First-principles data

HSE run on Co3InSnS2 (R-3m) finished: calculated band-gap energy (incl. SOC) = 0.00 eV